First-principles data

| compound | space group | theory | valence-band separation Ev1 − Ev2 [eV] |
|---|---|---|---|
| SbN2F5 | Immm, orthorhombic | r2SCAN+rVV10 | 0.00 |
| aluminum niobate | F-43m, cubic | r2SCAN | 0.00 |
| Rb3Ho2YSe6 | C2/m, monoclinic | r2SCAN+rVV10 | 0.00 |
| slawsonite (strontium aluminosilicate) | - | r2SCAN | 0.00 |